Calculated properties

At the CCSD(T)//ωB97X-D3(BJ) level, gaseous AsMe2(tBu) (name: (tert-butyl)dimethylarsine) shows an ionisation energy (vertical) of 8.33 eV and an adiabatic ionization energy of 7.73 eV.
According to r2SCAN ΔSCF on r2SCAN+rVV10 geometries, an O atom (in C5MoO5; bonded to C, and to Si of the surface; O-C 1.27 Å, O-surface Si 1.84 Å) of reacted Mo(CO)6 (split into C5MoO5 (on N and Si) and CO (on N and Si)) on β-Si3N4 (0001) surface without adsorbates (0.67 nm⁻² coverage) (remark: its lab check passed, but had no case like this; the surface is metastable, as it has a lower form; other products may be lower) has an O 1s core ionization energy (relative to the vacuum level of the surface with no adsorbate, calibrated using one experimental peak) of 538.34 eV.
At the r²SCAN level, Ce:ZrO2 in the antipolar Pbca phase, 6.25 cation% Ce (in-plane lattice fixed to the polar phase's (001) plane at +3% biaxial strain, most stable orientation of this phase, one Zr30Ce2O64 special quasirandom structure) (remark: not checked against measurements) shows a relative energy (polar Pca2_1 film = 0) of -6.2 meV per formula unit.
At the DD-PBE0 on HSE06 geometries level, S on O's site next to interstitial Cu in monoclinic HfO2 in P21/c (charge 0, spin 1/2, on the O site with 3 Hf at a mean 2.08 Å, about C1 symmetry, nucleus: Cu with 2 O at 1.98 to 2.31 Å, 1 S at 2.20 Å and 4 Hf at 2.65 to 2.84 Å, part of the defect and with the most spin) (remark: transition-metal guests' couplings missed their lab check; this charge is never the stable one) shows an isotropic ⁶³Cu HFCC of 2094 MHz and an axial hyperfine parameter b of copper-63 (A∥ = a_iso + 2b) of 43.5 MHz.